DFT results

Compound, Symmetry, System, experimental value, Functional, Remark, Result
NaO₂Y, P6₃/mmc, -, -, WC, -, calculated min. direct gap 4.051 eV
Mg2NiCu3, R-3m, -, -, r2SCAN meta-GGA, -, average DOS within approximately ±0.2 eV of the Fermi level 0.340 states/eV per atom; direction-averaged Drude plasma frequency 5.341 eV; unscreened plasma energy in the basal plane 5.585 eV; Drude plasma energy ħω_p along the c axis 4.818 eV; direction-averaged ρλ 12.01 10⁻¹⁶ Ω m²; product of resistivity and electron mean free path in the ab plane 11.19 10⁻¹⁶ Ω m²
Pd₅Ta, P2/m, -, -, optB86b-vdW, -, average DOS within approximately ±0.4 eV of the Fermi level 0.535 states/eV per atom
Sr3InPO3, P63/mmc, -, -, BLYP+D3(BJ), doubtful: the gap is so narrow that the bands may be crossed or inverted, calculated min. direct gap 0.080 eV
SiSn₂Ti₃Zr₃, P6̄2m, -, -, HISS, -, volume 19.5 Å³/atom
MgCd5S3Se3, P3m1, -, -, GGA-PBEsol, -, calculated min. direct gap 0.857 eV
As₂CuMg₂O₈, P1̄, -, -, PBEsol+DMFT, -, max. long-lived d moment (PM state) 0.861 Bohr magnetons; largest unscreened (instantaneous) d-shell local moment 0.940 Bohr magnetons
RbSbZn, P6₃/mmc, with the lattice vectors of KZnSb, -, DFT-LDA, -, calculated min. direct gap 0.796 eV
zinc-blende ZnS, F-43m, +3% shear strain between [110] and [001], "unstrained ZnS (sphalerite, F-43m): band gap = 3.6 eV (at Γ)", mBJ, -, calculated bandgap energy 3.64 eV
O₁₆Se₃Te₅, Pm, -, -, SCAN+rVV10, -, volume 15.0 Å³/atom
Al₄AsP₃, P3m1, -, -, GGA-PBEsol, -, orientationally averaged effective hole mass (harmonic average) 0.363 mₑ; shear modulus (VRH average) 42.44 GPa; VRH-averaged elastic modulus E 108.8 GPa; C11 146.0 GPa; C12 58.32 GPa
GeSi5, I-4m2, -, -, GGA-PBEsol, -, lowest optical-branch frequency at the BZ center (negative for an imaginary mode) 107.4 cm⁻¹; isotropic average of the lattice thermal conductivity tensor at 300 K 55.49 W/mK; lattice thermal conductivity κ_⊥ (normal to c) at 300 K 60.69 W/mK; average lattice thermal conductivity of the isotopically pure crystal at 300 K 60.59 W/mK
AuBa₂IO₂, R3̄m, -, -, r2SCAN meta-GGA, -, unit cell dimension a 4.381 Å; c 31.24 Å; ρ 6.049 g/cm^3; average nearest-neighbor distance 2.474 Å; average distance between Ba and its 3 nearest neighbours 2.592 Å
ClCsF₆, R3̄m, +2% [112̄0] uniaxial strain, -, r2SCAN+rVV10, -, calculated bandgap energy 3.41 eV
Ba2OsBiO6, R-3, at 3 GPa, -, SevenNet-l3i5+D3(BJ) (machine-learned potential), not the ground state, volume 15.2 Å³/atom
Cu2HgZrSe2Te2, Fmm2, -1% biaxial strain in the (100) plane, -, PET-OMat-S (machine-learned potential), without LO-TO splitting, highest optical phonon frequency at Γ 252 cm⁻¹
BeBrI₃Na₂, Cm, with the lattice vectors of BeAg₂I₃Br, -, GGA-PBEsol, -, lowest optical-branch frequency at the BZ center (negative for an imaginary mode) -27.88 cm⁻¹; average high-frequency dielectric constant 3.383; long-wavelength index of refraction (isotropic average) 1.839
MoTa₂V₃, R3̄m, -, -, DFT-LDA, -, average DOS within approximately ±0.2 eV of the Fermi level 0.625 states/eV per atom
CSi, Imm2, "(001) biaxial strain, ε = -1.5%", -, DFT-LDA, -, strain energy 8.207 meV/atom; ⟨σ_∥⟩ (tension positive) -7.987 GPa
NbTaV₁₀, C2/m, -, -, HSE06 hybrid DFT, -, average DOS within approximately ±0.4 eV of the Fermi level 1.147 states/eV per atom
HgSe₄Zn₃, Cm, -, -, r2SCAN meta-GGA, -, ρ 6.081 g/cm^3; average nearest-neighbor distance 2.480 Å; unit cell dimension a 15.19 Å; length of lattice vector b 4.075 Å; c 7.089 Å; conventional-cell β 117.5 degrees
SSbTi₂, R3m, -, -, MACE-MPA-0 (machine-learned potential), -, lowest optical-branch frequency at the BZ center (negative for an imaginary mode) 114.2 cm⁻¹
HfSnZr, P4/nmm, -, -, r2SCAN meta-GGA, -, (ρλ)_c 55.72 10⁻¹⁶ Ω m²
KN₃, R3̄m, [11̄00]–[112̄0] shear strain: +2.25%, -, DD-RSH-CAM, -, calculated bandgap energy 8.03 eV